Calculated properties

We ran r2SCAN on the Ti_Hf–Mg_Hf center in hafnium zirconate (HfZrO₄) [Pc] (polar orthorhombic phase, Hf and Zr in alternate (001) planes, charge -2) (remark: such values missed their lab check, which had only other elements) and found that its initial-state Zr 3d binding-energy shift from the perfect crystal (one atom 3.3 Å from the defect's centre) is -0.45 eV.
We ran PBEsol on the band of the Hf-O stretch of OH bonded to Hf (mixed with the bend of OH bonded to Hf; the higher in wavenumber of 2 such; one mode per cell) at the reacting site before the step Hf-O-H* + HfCl4 → Hf-O-HfCl3* + HCl (earlier: HfCl4 binds at O-H and loses Cl as HCl, then H2O replaces the grafted group's Cl with OH, releasing HCl (three times)) on α-cristobalite SiO2(101) with 4.9 single silanols per nm² (1.6 nm² cell) and found that its mean length of the stretching bonds is 1.993 Å.
When a Feᵢ center in germanium (Ge) (at the measured lattice, charge +1, spin 3/2, about C3v symmetry, nucleus: Ge with 4 Ge at 2.44 to 2.45 Å, 4.75 Å from the atom with the most spin, mean of 3 alike) is calculated with r²SCAN on HSE06 geometries (remark: the isotropic part lacks core polarization), the isotropic ⁷³Ge hyperfine coupling a is -1.68 MHz and the axial ⁷³Ge hyperfine coupling b (A∥ = a + 2b) is -0.17 MHz.
We ran HSE06 ΔSCF on r²SCAN+rVV10 geometries on a C atom (in C12H29N3Ta; bonded to 3 H and C; C-C 1.53 Å) of reacted Ta(NtBu)(NEt2)3 (split into C12H29N3Ta (on O and Zr) and C4H10N (on Zr)) on bare monoclinic ZrO2(-111) (coverage 0.56 per nm²) (remark: its lab check passed, but had no case like this; other products may be lower) and found that its core-level C 1s binding energy (from the vacuum level of the adsorbate-free surface, calibrated to one measured line) is 289.60 eV.
When an O atom (of a hydroxyl; neighbours In at 2.19 Å (which has 6 O), In at 2.20 Å (6 O), In at 2.34 Å (4 O); H at 0.974 Å; 0.97 Å from the defect) at interstitial H (charge -1; as a hydroxyl; nearest metals In at 2.5 Å, Ga at 2.6 Å, In at 2.6 Å, In at 2.7 Å and In at 3.3 Å) in indium gallium oxide (amorphous, 2 In per 1 Ga) is calculated with LAK on r²SCAN geometries (remark: such values missed their lab check; a learned potential made the glass; metals trap two of the electrons, and in HSE06 such forms are almost never as stable as charge +1), the quadrupole coupling C_Q of ¹⁷O is -5.97 MHz and the field-gradient asymmetry η is 0.49.
We ran HSE06 on a Si dangling bond (backed by three Si, a centre of the Pb family) near the interface of SiO₂ layer on Si₀.₇₅Ge₀.₂₅(110) strained to match silicon in-plane (0.9 Å into the Si0.75Ge0.25 from interface 1, total charge 0, reaction: Si• + H2 → Si-H + H) (remark: one path at one site in one model; this method missed its lab check) and found that its reaction energy from separated reactants to separated products is 1.10 eV.
When amorphous Ti₃₆Al₅₄O₁₀ (a-Ti₃₆Al₅₄O₁₀) (melt-quenched) is calculated with PBEsol (remark: a learned potential made the glass), the density of states at the Fermi level is 0.62 states/(eV atom).
We ran r2SCAN on vacancy-mediated migration of Pd in niobium(III) nitride (NbN) [P6̄m2] (on Nb's site, paired with a vacancy of Nb) (remark: not checked against measurements; activation energies built on it missed their lab check) and found that its migration barrier (within the (001) plane) is 2.15 eV, its upper bound on the migration barrier (in all three dimensions) is 3.24 eV and its top of the highest hop in which the guest moves (above the lowest guest-vacancy pair) is 1.78 eV.
We ran r²SCAN with HSE06 band edges on a Mo_Zn center in Zn₄SeS₃ [P4̄3m] (an ordered alloy) (remark: less sure for a partly filled d or f shell; the host's gap may be too narrow) and found that its transition level above valence band (+2/+1) is 1.18 eV, its transition level below conduction band (+2/+1) is 1.85 eV, its transition level above valence band (+1/0) is 1.88 eV, its transition level below conduction band (+1/0) is 1.16 eV, its transition level above valence band (0/-1) is 2.59 eV and its transition level below conduction band (0/-1) is 0.44 eV.
When B1 CaO with 1 substitutional Zn on the Ca sublattice per 16-formula-unit supercell (stress-free, space group I4mm) is calculated with r²SCAN+rVV10 (remark: not checked against measurements; functionals give different space groups), the effective coordination number of Zn is 6, the largest displacement of Zn from its ideal site is 0.02 Å and the largest displacement of O from its ideal site is 0.07 Å.
When surface-bound Si(CH₃)₃(OC(CH₃)(CHC(CH₃)(O))) on Pt(111) is calculated with optB88-vdW//rev-vdW-DF2 (remark: the same calculation in rev-vdW-DF2 missed its lab check on binding energies), the harmonic free energy of adsorption at 10 Pa (200 °C) is -0.34 eV, the harmonic free energy of adsorption at 10 Pa (300 °C) is -0.01 eV and the harmonic free energy of adsorption at 10 Pa (400 °C) is 0.31 eV.
We ran r²SCAN + T-matrix and Boltzmann transport on a Taᵢ center in gallium monoarsenide (GaAs) (charge +2, 3 unpaired electrons, no free-carrier scattering, 1e20 defects/cm³) (remark: this method missed its lab check on dopants that give free carriers; the defect's scattering is probably a little low; leaves out scattering by the defect's spin or reorientation) and found that its lattice thermal conductivity at 300 K (free paths limited by boundaries to 20 nm) is 4.96 W/(m K), its lattice thermal conductivity at 300 K (free paths limited by boundaries to 100 nm) is 9.07 W/(m K) and its lattice thermal conductivity at 300 K (free paths limited by boundaries to 1000 nm) is 14.7 W/(m K).
When a self-supporting film (orientation (010), thickness 1.17 nm) of nickel monosilicide (NiSi) [Pnma] (7 atomic layers, with 3.5 Cl atoms/nm² adsorbed in an ordered layer on the top face, 300 K, current along [100]) is calculated with r2SCAN (remark: not checked against measurements), the ballistic conductance per width (Fermi level shifted by -0.2 eV) is 7.22 G₀/nm, the ballistic conductance per width (Fermi level shifted by -0.1 eV) is 7.65 G₀/nm, the ballistic conductance per width (Fermi level shifted by +0.1 eV) is 8.80 G₀/nm and the ballistic conductance per width (Fermi level shifted by +0.2 eV) is 8.50 G₀/nm.
We ran r2SCAN on Sr on Mg's site in rutile MgF2 [P42/mnm] and found that its Bader charge of the Sr atom (defect charge 0) is 1.70 e.
We ran r²SCAN with HSE06 band edges on Pd on Si's site in ZrSiO4 [I41/amd] and found that its lowest stable charge is -4 e.
We ran r²SCAN on HSE06 geometries on the Mg_Si–C_Si center in 4H-carborundum (4H polytype, charge -1, spin 1/2, on the quasi-cubic site of Si and the quasi-cubic site of Si, about C1 symmetry, nucleus: C with 1 C at 1.67 Å and 3 Si at 1.92 to 1.94 Å, 2.5 Å from the atom with the most spin) and found that its net spin on the atom (in its Voronoi cell) is 0.070 electrons.
When a Si atom (bonded to 1 H at 1.44 Å and 3 O at 1.58 to 1.63 Å; bonded to the added H; 1.9 Å into the amorphous SiO2 from the interface) at an N vacancy with added 2 H (charge +1; 0.3 Å into the amorphous SiO2 from the interface) in a stack of SiO₂/GaN(11̄00) interface is calculated with HSE06 ΔSCF (remark: atoms' shifts narrowly missed their lab check; one small model of the interface; atoms move off their sites; a lower structure may be missing; the frozen core made Si's shifts 12% too large in test molecules), the core-level Si 2p binding-energy shift (relative to the same atom without the defect) is 0.43 eV.
When an ordinary Hf–O bond near the interface between the HfO₂ film and the Ge(001) surface (1.8 Å into the amorphous HfO2 from interface 1, the upper (001) face of Ge against HfO2, total charge 0, reaction: among the atoms of Hf-O + HF, a step that breaks O-Hf, O-Hf, O-Hf, O-Hf, Hf-O and O-H and forms O-Hf and O-H) is calculated with RPBE (remark: one path at one site in one model; a more direct path may be much lower; not checked against measurements), the energy of the transition state relative to the neutral site alone and HF in the gas is 1.01 eV.
We ran r2SCAN on an O atom (bonded to 3 Ga; 2.64 Å from the defect) at an O vacancy holding one H (charge +1; as H on metal; the missing O was bonded to 2 Ga and 1 Zn; nearest metals Ga at 1.8 Å, Zn at 2.0 Å, Ga at 2.8 Å, Ga at 3.5 Å and Ga at 3.6 Å) in gallium zinc oxide (amorphous, 1 Ga per 1 Zn) (remark: not checked against measurements; a learned potential made the glass; without the cell's charged background, about 0.2 eV higher per unit of positive charge; with the core hole its sign may differ) and found that its initial-state O 1s binding-energy shift (relative to its element's mean in the defect-free film) is 0.86 eV and its initial-state O 1s binding-energy shift (relative to the same atom without the defect) is 0.12 eV.
When a C atom (in C4H11NSi; bonded to 3 H and C; one of 2 alike) of reacted SiH3(NEt2) (split into C4H11NSi (on Ir and O), OH (with O from the slab, with no bond to the surface) and H (on Ir)) on (111) surface of iridium with 25% of its fcc hollows occupied by oxygen in a 2×2 superstructure (coverage 0.98 per nm²) is calculated with r²SCAN ΔSCF on r²SCAN+rVV10 geometries (remark: not checked against measurements; other products may be lower; the hole is probably overscreened in this small cell), the core-level C 1s binding-energy shift (relative to C bonded to 3 H and C in gaseous SiH3(NEt2), after adding the adsorbate-free surface's work function) is -0.17 eV and the final-state (screening) part of the C 1s shift (relative to C bonded to 3 H and C in gaseous SiH3(NEt2), after adding the adsorbate-free surface's work function) is -1.46 eV.
We ran HSE06 on r²SCAN geometries on an O atom (bonded to 1 In and 2 Ga; 3.44 Å from the defect) at interstitial H (charge +1; as a hydroxyl; nearest metals In at 2.6 Å, Ga at 2.7 Å, In at 2.7 Å, In at 2.8 Å and In at 2.8 Å) in a-In–Ga–Zn–O with cation ratio In:Ga:Zn = 3:1:1 (remark: such values missed their lab check; a learned potential made the glass) and found that its quadrupole coupling C_Q of ¹⁷O is 5.58 MHz.
When a C atom (bonded to 3 H and N; one of 2 alike) of intact adsorbed HNMe2 on pristine tungsten (110) substrate (coverage 0.88 per nm²) is calculated with PBEsol ΔSCF on r²SCAN+rVV10 geometries (remark: not checked against measurements), the core-level C 1s binding-energy shift (relative to C bonded to 3 H and N in gaseous HNMe2, after adding the adsorbate-free surface's work function) is -0.81 eV.
We ran r2SCAN on ZnSe (F-43m) with N on 1.56% of the Se sites (3.4×10²⁰ cm⁻³) (periodic array of neutral dopants, at the undoped r2SCAN lattice) (remark: not checked against measurements) and found that its mean linear lattice strain if the cell were freed is -0.336 %, its linear lattice strain per dopant density is -9.78 Å³ and its theoretical change in the band gap from the dopants' lattice strain alone is 0.043 eV.
We ran LAK on r²SCAN geometries on an O atom (bonded to 3 In and 1 Ga at 1.87 to 2.44 Å) in a-In–Ga–Zn–O with cation ratio In:Ga:Zn = 10:1:1 (defect-free, quenched sample 7) (remark: such values missed their lab check; a learned potential made the glass) and found that its quadrupole coupling C_Q of ¹⁷O is 3.17 MHz.